Computed values

cubic diamond (C), Be_C–Sn_C complex, charge +1, spin 1/2, about Cs symmetry, nucleus: C with 4 C at 1.52 to 1.55 Å, 2.37 Å from the atom with the most spin, mean of 4 alike | HSE06 hybrid DFT | principal ¹³C hyperfine value (smallest in size) 5.65 MHz | principal ¹³C hyperfine value (middle in size) 5.77 MHz | principal ¹³C hyperfine value (largest in size) 14.9 MHz | core-polarization part of the isotropic ¹³C hyperfine coupling -3.09 MHz
4H-SiC, Be_Si–Be_Si complex, 4H polytype, charge -1, spin 1/2, on the hexagonal site of Si and the hexagonal site of Si, about C1 symmetry, nucleus: C with 1 Be at 1.80 Å and 3 Si at 1.84 to 1.86 Å, 3.21 Å from the atom with the most spin | HSE06 hybrid DFT | principal ¹³C hyperfine value (smallest in size) 7.59 MHz | principal ¹³C hyperfine value (middle in size) 8.14 MHz | principal ¹³C hyperfine value (largest in size) 27.9 MHz | core-polarization part of the isotropic ¹³C hyperfine coupling -7.28 MHz
m-ZrO2, Al_Zr–C_O complex, charge +2, spin 1/2, on the O site with 3 Zr at a mean 2.09 Å, about C1 symmetry, nucleus: C with 2 O at 1.34 to 1.38 Å, 1 Al at 1.94 Å and 1 Zr at 2.63 Å, part of the defect and with the most spin | HSE06 hybrid DFT | principal ¹³C hyperfine value (smallest in size) -0.32 MHz | principal ¹³C hyperfine value (middle in size) 3.25 MHz | principal ¹³C hyperfine value (largest in size) 160 MHz | core-polarization part of the isotropic ¹³C hyperfine coupling -58.3 MHz